DFT results

| formula | space group | system | theory | remark | result |
|---|---|---|---|---|---|
| ZrPt5Ag2 | I4/mmm | - | GGA-PBEsol | - | min. optical phonon freq. at Γ (imag. as negative) 82.78 1/cm |
| Au1 Rh7 | Fm-3m | - | GFN1-xTB (tight binding) | - | min. optical phonon freq. at Γ (imag. as negative) 105.9 1/cm |
| Bi1 Fe1 O4 | I4_1md | - | PET-OMat-S (machine-learned potential) | - | min. optical phonon freq. at Γ (imag. as negative) -56.64 1/cm |
| Li1 Rh1 Sb1 Y1 | F-43m | - | GGA-PBEsol | - | min. optical phonon freq. at Γ (imag. as negative) 136.8 1/cm |
| C14H8Te2 | P21/c | - | r2SCAN+D4 | - | min. optical phonon freq. at Γ (imag. as negative) 19.77 1/cm; ⟨ε∞⟩ 3.660; static refractive index n(0) averaged over directions 1.913 |
| Au1 Li1 Se1 | Cmcm | - | BEEF-vdW | doubtful: it relaxed to a cell whose proportions differ from the given one's by over 8% | min. optical phonon freq. at Γ (imag. as negative) -48.39 1/cm |
| Ti8PdAuZn2 | I4/mmm | - | GGA-PBEsol | - | min. optical phonon freq. at Γ (imag. as negative) 11.65 1/cm |
| O5 Pb2 Sc2 | P4/mmm | - | SevenNet-0 (machine-learned potential) | - | min. optical phonon freq. at Γ (imag. as negative) -137.6 1/cm |
| HgTaNi2 | P4/mmm | - | GGA-PBEsol | - | min. optical phonon freq. at Γ (imag. as negative) 74.33 1/cm |
| F2 Ga1 O8 P2 Sr2 | P2_1/c | under biaxial strain of +1.5% in the (001) plane, other dimensions fixed | r²SCAN | - | min. optical phonon freq. at Γ (imag. as negative) 57.95 1/cm |
| As1 Pb1 Sc4 Te2 | P2/m | - | HSE | - | min. optical phonon freq. at Γ (imag. as negative) 66.93 1/cm |
| CaCoNiGe2 | I-4m2 | - | PET-OMat-S (machine-learned potential) | - | min. optical phonon freq. at Γ (imag. as negative) 115.0 1/cm |